Computed values

HSE06 hybrid DFT run on c-BN, interstitial O atom (Oᵢ), net charge: +1, unpaired electrons: 1 (remark: from a small supercell, whose images affect the defect strongly) finished: distance from O to N (the nearest N) = 1.27 Å, stretching force constant between O and N (the nearest N) = 59.0 eV/Å², distance from O to B (the 2 nearest B) = 1.48 Å, stretching force constant between O and B (the 2 nearest B) = 10.4 eV/Å²
PBE0-D3(BJ)//ωB97X-D3(BJ) run on gas-phase dipolar dissociation e⁻ + Pt(CO)₃(PH₃) → Pt(CO)₃⁻ + PH₃⁺ + e⁻ (remark: not checked against measurements) finished: thermochemical threshold energy at 0 K = 9.04 eV
ωB97M-V//r2SCAN+rVV10 run on α-cristobalite SiO₂(101) with 4.9 single Si-OH groups per nm², reaction O-AlCl2* + H2O → O-AlCl(OH)* + HCl (co-reactant's ligand exchange; following O-H* + AlCl3 → O-AlCl2* + HCl; the grafted Al is bonded to one O and one OH of the surface), periodic surface cell, 1.63 nm² (remark: not checked against measurements) finished: adsorption energy before reaction (negative if bound) = -0.89 eV, reaction energy (from the separated reactants to the separated products) = 0.23 eV, reaction energy (from the separated reactants to the separated products, at the best site found) = 0.13 eV, reaction energy (from the separated reactants to the adsorbed products, before desorption) = -0.13 eV, desorption energy of the gaseous product = 0.35 eV
r2SCAN meta-GGA run on melt-quenched amorphous InGaZnO₄ (quench rate 3 K/ps), O atom (bonded to 2 In, 1 Ga and 1 Zn; 3.21 Å from the defect) at an O vacancy (charge 0; the missing O was bonded to 2 In, 1 Ga and 1 Zn; nearest metals Zn at 1.5 Å, In at 1.9 Å, Ga at 2.1 Å, In at 3.0 Å and Ga at 3.6 Å) (remark: not checked against measurements; a learned potential made the glass; includes a lasting rearrangement of the glass; with the core hole its sign may differ) finished: initial-state O 1s binding-energy shift (relative to its element's mean in the defect-free film) = -0.31 eV, initial-state O 1s binding-energy shift (relative to the same atom without the defect) = -0.28 eV
HSE06 ΔSCF on r2SCAN+rVV10 geometries run on bare InP(110), C atom (bonded to H and 2 C) of intact adsorbed acetylacetone (enol), coverage 0.68 per nm² (remark: not checked against measurements; less sure, as electrons probably drifted into a level that the hole pulls down) finished: core-level C 1s binding-energy shift (relative to C bonded to H and 2 C in gaseous Hacac) = -0.17 eV
transition-state theory on HSE06-D3(BJ)//r2SCAN+rVV10 run on H-terminated Si(100)-(2×1), one H per dimer atom, etch step (*Si)2(*SiH)SiF + HF(g) → (*Si)(*SiH)SiF2 + *SiH (HF breaking the Si-Si back bond), 1.18 nm^2 surface supercell (remark: r2SCAN+rVV10 missed its lab check on barriers) finished: log10 of the rate of crossing the barrier in s⁻¹ (from the gas at 1 Torr, per free site, 25 °C) = -19.1, log10 of the rate of crossing the barrier in s⁻¹ (from the gas at 1 Torr, per free site, 250 °C) = -9.6, log10 of the rate of crossing the barrier in s⁻¹ (from the gas at 1 Torr, per free site, 600 °C) = -4.4, log10 of the rate constant of crossing the barrier in s⁻¹ (from the adsorbed state, 25 °C) = -14.5, log10 of the rate constant of crossing the barrier in s⁻¹ (from the adsorbed state, 250 °C) = -3.0, log10 of the rate constant of crossing the barrier in s⁻¹ (from the adsorbed state, 600 °C) = 3.2
DD-RSH-CAM run on 2H-MoS2 in P63/mmc, Si on S's site (remark: not converged with the cell's size) finished: emission width at 300 K (electron capture at charge 0) = 0.18 eV
rev-vdW-DF2 run on Pt8Al21 in I41/a finished: volume = 16 Å³ per atom
B3LYP-D4/C-PCM run on aqueous reaction Si(NH₂)₂(OH)-OSiH₃ + H₃O⁺ (acid hydrolysis of the Si-O bond, silicon oxynitride cluster model), 3 additional explicit water molecules, 1 M etchant, associative mechanism (remark: this method missed its lab check; probably overstates the barrier, as another protonated group would leave first) finished: Gibbs energy rise at 25 °C (between the two points that set ωB97M-V's barrier) = 65.9 kJ/mol
HSE06 hybrid DFT run on diamond-cubic Ge in Fd-3m, vacancy of Ge next to a vacancy of Ge, at the measured lattice, charge -2, spin 1, about C2h symmetry, nucleus: Ge with 4 Ge at 2.45 to 2.52 Å, 2.52 Å from the atom with the most spin, mean of 4 alike (remark: the ground state is unsure; probably depends on the cell's size; the isotropic part lacks core polarization) finished: principal ⁷³Ge hyperfine value (smallest in size) = -5.32 MHz, principal ⁷³Ge hyperfine value (middle in size) = -5.49 MHz, principal ⁷³Ge hyperfine value (largest in size) = -8.42 MHz
GGA-PBEsol run on cubic BAs in F-43m, O migration by the interstitial mechanism, path: the lowest for long-range travel, charge 0 (remark: not checked against measurements) finished: migration barrier = 2.13 eV, migration volume (positive if pressure raises the barrier) = -2.0 Å³, slope of the migration barrier with tensile biaxial strain in the (001) plane (minimum over orientations) = -83 meV/%, slope of the migration barrier with tensile biaxial strain in the (001) plane (maximum over orientations) = 243 meV/%, slope of the migration barrier with tensile strain under uniaxial stress along [110] (minimum over orientations) = -41 meV/%, slope of the migration barrier with tensile strain under uniaxial stress along [110] (maximum over orientations) = 202 meV/%
CCSD(T)//ωB97X-D3(BJ) run on gaseous AsH(NMe2), name: (dimethylamido)hydridoarsenic (remark: not checked against measurements) finished: vertical ionization energy = 6.78 eV, adiabatic ionization energy = 6.67 eV, vertical electron affinity = 0.41 eV, adiabatic electron affinity = 0.97 eV, anion vertical detachment energy = 1.25 eV